Computed values

| Compound | Symmetry | System | Theory | Result | expt. |
|---|---|---|---|---|---|
| hcp Hf | P63/mmc | - | GGA-PBE | mass density 13.15 g/cc; E_compound − E_competing phases 0 meV per atom; atomization energy per atom 6.41 eV atom⁻¹; density of states at the Fermi energy 0.72 per eV per atom | density 13.28 g/cm³ (hexagonal, 293 K), cohesive energy 619.4 kJ/mol |
| KLi2As | Pmmn | - | GGA-PBE | mass density 2.23 g/cc; E_compound − E_competing phases -8 meV per atom; atomization energy per atom 2.36 eV atom⁻¹ | - |
| Li2AlMoO4 | Pc | - | r²SCAN+U | heat of formation -2.49 eV atom⁻¹ | - |
| Tl3PbNbO5 | Cm | - | r²SCAN with spin-orbit coupling | valence-band-edge spin splitting calculated with r²SCAN 2 meV; αR (VBM, r2SCAN) 0.06 eV Å; r2SCAN share of the spin texture along one axis near the VBM 55 %; overall single-axis fraction of the VBM spin texture (r2SCAN) 55 %; r²SCAN spin-splitting energy ΔE at the CBM 2 meV | - |
| PbRuO3 | Imma | - | r²SCAN | heat of formation -1.13 eV atom⁻¹ | - |
| KLi2F3 | Cmc2_1 | - | r²SCAN | mass density 2.42 g/cc; E_compound − E_competing phases 24 meV per atom; atomization energy per atom 4.17 eV atom⁻¹ | - |
| EuBr2 | Pnma | - | r²SCAN+rVV10 | net magnetic moment μ 2.33 μB per atom | - |
| CsLiSnSe2 | Pnma | - | r²SCAN+rVV10 | atomic volume 31.3 Å^3/atom | - |
| Cs2CoS2 | Ibam | - | GGA-PBE | atomic volume 32.2 Å^3/atom | - |
| CaCo(TeO3)2 | P2_1/c | - | PBE+U | mass density 5.31 g/cc | - |
| CsCu2F6 | I4_1/amd | - | r²SCAN | net magnetic moment μ 0.00 μB per atom | - |
| CsRb2Au3Bi2 | R-3m | temperature: 300, doping: 20 | r²SCAN with spin-orbit coupling | electron conductivity effective mass m*c (n = 10²⁰ cm⁻³, T = 300 K) 0.35 mₑ; (S²σ)_max for electron doping (CRTA, τ = 10 fs, T = 300 K) 2.5 μW/(cm K²); maximum n-type power factor along the best axis at 300 K (τ = 10 fs) 3.2 μW/(cm K²); conductivity effective mass at a hole concentration of 10²⁰ cm⁻³ and 300 K 0.78 mₑ; maximum p-type power factor at 300 K (τ = 10 fs) 18.7 μW/(cm K²); doping-optimized p-type power factor along the most favorable axis at 300 K for a 10 fs scattering time 20.8 μW/(cm K²) | - |